DFT results

The (010) surface of WAs2 (Cmc21) (17.6 Å film) was studied in MS-B86bl, where its density of states within about 0.2 eV of the Fermi level equals 0.341 states/eV per atom. Within PBEsol, CrCo2Ge(1 1 0) (Fm-3m) (8.0-Å-thick slab) is found to have a calculated band gap of 0.00 eV. Ga substituting for Sn (site 2 of 8) in Sn8Ge3Si5 (Pm) (1 in 16) was studied in r²SCAN+SOC (remark: doubtful: it includes the strain energy of another functional's geometry), where its substitution energy equals -0.34 eV. Indium at the gallium position (site 4 of 4) in Ga4Al2P3Sb3 (P3m1) (sublattice concentration 1/12) was studied in PBEsol, where its substitution energy equals 0.02 eV. HfZrTaSe6 (Cm) was studied in HSE06+D3(BJ), where its formation energy equals -1.29 eV/atom. Within HSEsol+SOC, the (001) surface of LaBrI2 (P21/m) (15.0 Å film) is found to have a calculated smallest direct gap of 3.392 eV. A neutral Ni-on-Cu antisite in PtNiCu2 (I4/mmm) (32-atom cell) was studied in HSE06 (remark: doubtful), where its net spin moment of the cell equals 9.206 μB. Tantalum at the hafnium position (13-fold site) in Hf3Te2 (I4/mmm) (sublattice concentration 1/15) was studied in rev-vdW-DF2, where its density of states within about 0.4 eV of the Fermi level equals 0.567 states/eV per atom. CaPd4Sn2 (I4/mcm) was studied in LDA, where its density of states within about 0.4 eV of the Fermi level equals 0.401 states/eV per atom. Within HSE06, PtNi2Cu3(11-20) (P-6m2) (5.2-Å-thick slab) (remark: doubtful) is found to have a work function of 4.50 eV. Within PBEsol, Th2NSbO (I-4m2) is found to have a formation energy of -2.26 eV/atom. Silicon at the phosphorus position in Fr4ZnP2 (R-3m) (sublattice concentration 1/8) was studied in DD-r²SCANH, where its net spin moment of the cell equals 1 μB and its largest spin moment on one atom equals 0.194 μB. V6W5Mo(0 0 1) (Immm) (6.4-Å-thick slab) was studied in r²SCAN+SOC, where its density of states within about 0.2 eV of the Fermi level equals 1.052 states/eV per atom. Within PET-OMat-S (machine-learned potential), V2TiO5 (Cmcm) (remark: without LO-TO splitting) is found to have a highest zone-center phonon frequency of 719 cm-1. Gold at the palladium position (next to 3 Cd and 6 La) in LaPdCd (P31m) (sublattice concentration 1/9) was studied in PBEsol, where its density of states within about 0.4 eV of the Fermi level equals 0.705 states/eV per atom. A neutral aluminum vacancy (site 3 of 3) in Al7NAs6 (R3) (42-atom host supercell) was studied in HSE06 (remark: doubtful: the step to a band edge, which was taken from another method's bands, may not hold here), where its calculated widest gap near the Fermi level equals 0.491 eV. Within PBEsol, Y3GeTe2 (Immm) is found to have a volume of 27.0 Å³/atom. Within HSEsol, Hg2Zn3Te5(0 1 0) (Cm) (4.4-Å-thick slab) is found to have an ionization energy of 5.77 eV. Within PBEsol, the (10-10) surface of MgLaIr2Ge2 (P-3m1) (3.7 Å film) is found to have a work function of 4.55 eV. Within HSE06, Y4InSnC2 (P-6m2) is found to have a density of states within about 0.2 eV of the Fermi level of 0.242 states/eV per atom. Tin at the arsenic position in Sb2AsS2 (C2/m) (sublattice concentration 1/6) was studied in rVV10, where its density of states within about 0.4 eV of the Fermi level equals 0.190 states/eV per atom. Within Stillinger-Weber (force field), Cd4HgS2Se3 (Cm) is found to have a shear modulus (Hill average) of 31.69 GPa, a Young's modulus (Hill average) of 80.17 GPa, a Poisson's ratio (Hill average) of 0.265, a longitudinal speed of sound in a polycrystal of 4.084 km/s, a transverse speed of sound in a polycrystal of 2.309 km/s and an elastic Debye temperature of 256.2 K. Sr4AlIn3 (Pm) was studied in PBEsol (remark: doubtful: the cell and its end members may not have kept one structure), where its energy of mixing from SrAl and SrIn in the R-3m structure equals 24.20 meV/atom. LaIn2S4 (Cmmm) was studied in r²SCAN, where its density of states within about 0.4 eV of the Fermi level equals 0.151 states/eV per atom.